* TaNb2Mo3 [P4/mmm], (101) surface, 6.1 Å film: PBEsol surface formation energy 3.33 J/m^2